Computed values

formula & space group & theory & theoretical energy band gap [eV] \\
\hline
Fr$_3$TeSe & P-6 & HSE06 & 2.07 \\